Calculated properties

Q: What does PBEsol (partly with r²SCAN force constants) + T-matrix give for H substituting for N in indium nitride (InN) (charge state +2) (remark: not checked against measurements; the defect's scattering is probably a little low; a charged defect's resonance can depend on the cell's size; the host's gap nearly or wholly closes in this functional; rough, as an atom is too loosely held to be harmonic)?
A: The lowest resonant phonon-scattering frequency (sharp or broad, from the scattering phase shifts) is 1.4 THz.

Q: What does r²SCAN + T-matrix give for Ta substituting for Sn in rutile tin dioxide (P42/mnm, no. 136) (charge state +1) (remark: not checked against measurements; the defect's scattering is probably a little low; a charged defect's resonance can depend on the cell's size)?
A: The lowest resonant phonon-scattering frequency (sharp or broad, from the scattering phase shifts) is 2.5 THz.

Task: estimate the r²SCAN + T-matrix result for Pt substituting for Ga in indium gallium zinc oxide (ZnInGaO4) (R3m, no. 160) (ordered approximant, charge state q = -1, with Pt off-centering) (remark: not checked against measurements; the defect's scattering is probably a little low; a charged defect's resonance can depend on the cell's size; the real, disordered material conducts heat much less well).
Answer: lowest resonant phonon-scattering frequency (sharp or broad, from the scattering phase shifts) 2.2 THz

Q: What does HSE06 (partly with r²SCAN force constants) + T-matrix give for the Ar interstitial in silicon (Si) (zero net charge) (remark: not checked against measurements)?
A: The lowest resonant phonon-scattering frequency (sharp or broad, from the scattering phase shifts) is 7.6 THz.

Q: What does HSE06 (partly with r²SCAN force constants) + T-matrix give for Cd substituting for C in 4H-silicon carbide (P63mc, no. 186) (4H crystal, h site of the C sublattice, uncharged defect, spin 2S = 2) (remark: not checked against measurements; leaves out scattering by the defect's spin or reorientation; from a small supercell, whose images affect the defect strongly)?
A: The lowest resonant phonon-scattering frequency (sharp or broad, from the scattering phase shifts) is 2.8 THz.

Q: What does HSE06 (partly with r²SCAN force constants) + T-matrix give for the Zn interstitial in cubic diamond (carbon) (q = -1, 1 unpaired spin) (remark: not checked against measurements; leaves out scattering by the defect's spin or reorientation; from a small supercell, whose images affect the defect strongly)?
A: The lowest resonant phonon-scattering frequency (sharp or broad, from the scattering phase shifts) is 7.0 THz.

Q: What does HSE06 (partly with r²SCAN force constants) + T-matrix give for Sn substituting for Al in sapphire (aluminum oxide) (charge state -1) (remark: not checked against measurements; the defect's scattering is probably a little low; a charged defect's resonance can depend on the cell's size)?
A: The lowest resonant phonon-scattering frequency (sharp or broad, from the scattering phase shifts) is 3.5 THz.

Task: estimate the r²SCAN + T-matrix result for interstitial Fe in BN (F-43m) (charge +1, 1 unpaired electron) (remark: not checked against measurements; the defect's scattering is probably a little low; a charged defect's resonance can depend on the cell's size; leaves out scattering by the defect's spin or reorientation; rough, as an atom is too loosely held to be harmonic).
Answer: lowest resonant phonon-scattering frequency (sharp or broad, from the scattering phase shifts) 2.4 THz